Computed values

* monoclinic ordered In0.4Ga0.2Al0.4P (space group Cm), +2.25% biaxial strain in the (100) plane, other dimensions held: GFN1-xTB (tight binding) E(ε) − E(0) 11.66 meV per atom, average in-plane stress (tensile positive) 3.380 GPa
* FeNi2TeO6 (space group R3), +2% biaxial strain in the (0001) plane, other dimensions held: PET-OMat-S (machine-learned potential) (remark: not the ground state) E(ε) − E(0) 10.02 meV per atom, average in-plane stress (tensile positive) 6.945 GPa
* hexagonal tungsten disulfide (WS2) (space group P63/mmc), +3% uniaxial strain along [11-20]: GGA-PBE (remark: doubtful: it includes the strain energy of another functional's geometry) E(ε) − E(0) 3.044 meV per atom
* monoclinic ordered GeSe0.5Te0.5 (space group P21/m), +1.2% shear strain between [010] and [100]: LDA E(ε) − E(0) 0.697 meV per atom, shear stress 0.768 GPa
* cubic V6PtSi (space group Pm-3), -2.25% biaxial strain in the (001) plane, other dimensions held: PET-OMat-S (machine-learned potential) E(ε) − E(0) 21.15 meV per atom, average in-plane stress (tensile positive) -11.84 GPa
* monoclinic RbTaO3 (space group C2/m), +1.2% uniaxial strain along [010]: GGA-PBEsol E(ε) − E(0) 0.889 meV per atom, uniaxial normal stress (compression negative) 1.532 GPa
* GeSi3O8 (space group Cmmm), +3.38% shear strain between [010] and [001]: SevenNet-l3i5+D3(BJ) (machine-learned potential) E(ε) − E(0) 5.073 meV per atom, shear stress 5.835 GPa
* trigonal ordered W0.75Mo0.25SSe (space group P3m1), -2% biaxial strain in the (0001) plane: PBE+D3(BJ) E(ε) − E(0) 13.19 meV per atom, average in-plane stress (tensile positive) -5.710 GPa